DFT results

At the PBE level, a substitutional Al impurity at the Si site in FeB-type titanium monosilicide in #62 (sublattice concentration 1/16) shows a substitution energy of 0.89 eV.

At the PBEsol level, a substitutional N impurity at the Ge site in Si4GeC3 in #215 (sublattice concentration 1/4) shows a substitution energy of -4.71 eV.

At the PET-OMat-S (machine-learned potential) level, Ge substituting for Si in NiSi in Pmmn (1 in 16) shows a substitution energy of 0.64 eV.

At the PET-MAD-S 1.6 (machine-learned potential) level, a substitutional W impurity at the Ta site in TaNbRu2 in #123 (sublattice concentration 1/8) shows a substitution energy of 1.13 eV.

At the LDA level, a substitutional Si impurity at the P site in zinc germanium phosphide (ZnGeP2) in #115 (sublattice concentration 1/16) shows a substitution energy of 1.25 eV.

According to PBEsol, a substitutional S impurity at the P site (site 3 of 6) in Ga5BP6 in #156 (sublattice concentration 1/18) has a substitution energy of 0.40 eV.

According to PBEsol, a substitutional vanadium impurity at the Zr site in ZrTaN2 in #187 (sublattice concentration 1/9) has a substitution energy of 1.44 eV.

At the MACE-MPA-0 (machine-learned potential) level, Mn substituting for Rh in Ti2Ru3RhAl2 in P4/mmm (1 in 4) shows a substitution energy of 1.11 eV.

At the SevenNet-0 (machine-learned potential) level, a substitutional Ni impurity at the Cu site in Be8Cu2MgCd in #115 (sublattice concentration 1/8) shows a substitution energy of -0.58 eV.

According to r²SCAN, Sb substituting for Ge in Co3PdGeSi3 in R3 (1 in 4) has a substitution energy of 1.54 eV.

According to PET-OMat-S (machine-learned potential), a substitutional As impurity at the Te site (site 1 of 3) in Mo2SeTe3 in #156 (sublattice concentration 1/12) (remark: doubtful: it includes the strain energy of another functional's geometry) has a substitution energy of 0.48 eV.

At the MACE-MPA-0 (machine-learned potential) level, Al substituting for Si (next to 2 Co and 2 Ni) in CoNi2Si6 in Immm (1 in 24) shows a substitution energy of -0.37 eV.